Crystal, Symmetry, Case, Functional, Remark, Enthalpy relative to the pyrite structure [meV/atom]
PdTe₂, Pbca, P = 1 GPa, PBE, doubtful, -3.700